DFT results

Crystal  Symmetry  Case  Functional  Result  measured
rock-salt PbPo  -  (111) facet, terminated by a half-occupied layer of Po over Pb, from the bulk band edges  DFT-HSE06  E_vac − E_CBM 4.38 eV  -
SiC  P6₃mc, hexagonal  B(C) center, site 2a at 0 0 0.17  DFT-HSE06  transition level ε(+1/0) measured from the VBM 0.01 eV; transition level ε(+1/0) measured down from the CBM 2.86 eV; transition level ε(0/-1) measured from the VBM 0.85 eV; transition level ε(0/-1) measured down from the CBM 2.02 eV  SiC (6H, P63mc): defect level above the valence band 0.27 eV (for B, acceptor); SiC (phase not stated): defect level above the valence band 350 meV (for B, acceptor, activation energy at low doping)
Ga₂SbSe₄  P4/nnc, tetragonal  F(Se) center  r2SCAN+rVV10 with HSE06 band edges  transition level ε(+1/-1) measured from the VBM 1.55 eV; transition level ε(+1/-1) measured down from the CBM 0.93 eV  -
BeZn₃S₄  I-42m, tetragonal  zinc diffusing interstitially, ion charge: 2, path: the easiest  r2SCAN on a learned potential's paths  migration energy 0.63 eV  -
InO  I4/mmm, tetragonal  Hᵢ center  r2SCAN with HSE06 band edges  transition level ε(+1/0) measured from the VBM 1.61 eV; transition level ε(+1/0) measured down from the CBM 0.02 eV  -
Al₃RhCa₂  P6₃/mmc, hexagonal  (0001) facet, terminated by Rh over Ca  DFT-r2SCAN  workfunction 2.64 eV  -
Sn₂MnLa₆S₁₄  P3, trigonal  (10-10) facet, terminated by S over S, La, SnS, S, La and S, from the bulk band edges  DFT-r2SCAN  ionization potential 5.46 eV  -
Cr₂LaSi₂C  P4/mmm, tetragonal  (101) facet, terminated by a half-occupied layer of CrC over Si  DFT-r2SCAN  outward relaxation of surface Cr atoms relative to the slab center -0.12 Å; outward relaxation of surface C atoms relative to the slab center -0.07 Å  -
EuPdGa3  Cmcm  (110) surface, ending in Ga over 2 Ga  DFT-r2SCAN  workfunction 4.08 eV  -
ZnGaAlO4  Imma  (100) surface, ending in half a plane of O over half a plane of Al, half a plane of O and ZnGaO2  DFT-r2SCAN  surface energy σ 1.94 J m-2  -
PuSi  Pnma, orthorhombic  (210) facet, terminated by Si over Pu  DFT-r2SCAN  workfunction 3.50 eV  -
CdCu₂SiSeS₃  Cm, monoclinic  P(Si) center  r2SCAN with HSE06 band edges  ZPL for capture of a valence-band hole (initial charge state 0) 1.59 eV; reorganization energy for hole capture by the q = 0 defect 0.45 eV; mean energy of the phonons coupled to hole capture by a centre of charge 0 26 meV; lower bound to the Huang-Rhys S factor for hole capture at a centre in charge state 0 17.1; classical hole capture barrier (q = 0) 0.74 eV; peak photon energy emitted if hole capture by the 0 charge state is radiative 1.15 eV  -